Calculations on perovskite ZrBaS$_{3}$ (Pnma) with r²SCAN+rVV10 (remark: without LO-TO splitting) yield a highest-frequency Γ mode without LO–TO splitting of 428 cm-1. With r²SCAN+rVV10, we obtain for orthorhombic Tl$_{4}$KI$_{5}$ (Immm) (remark: without LO-TO splitting) a highest-frequency Γ mode without LO–TO splitting of 120 cm-1. Calculations on orthorhombic C$_{6}$H$_{8}$CdN$_{10}$O$_{2}$ (Fdd2) with r²SCAN+rVV10 (remark: without LO-TO splitting) yield a highest-frequency Γ mode without LO–TO splitting of 3156 cm-1. With r²SCAN+rVV10, we obtain for monoclinic C$_{12}$H$_{4}$F$_{6}$ (C2/c) (remark: without LO-TO splitting) a highest-frequency Γ mode without LO–TO splitting of 3228 cm-1.